Calculations on the (10-10) surface of Hf2S (P63/mmc) (8.8 Å film) with PBE yield an avg. NN distance r_NN of 2.575 Å, a slab thickness d between the centres of the outermost atoms of 7.560 Å and a smallest interatomic separation of 2.524 Å.
Calculations on the (11-20) surface of MgZrO₃ (R3c) (film thickness 5.3 Å) with PBE yield an avg. NN distance r_NN of 1.985 Å, a slab thickness d between the centres of the outermost atoms of 4.725 Å and a smallest interatomic separation of 1.919 Å.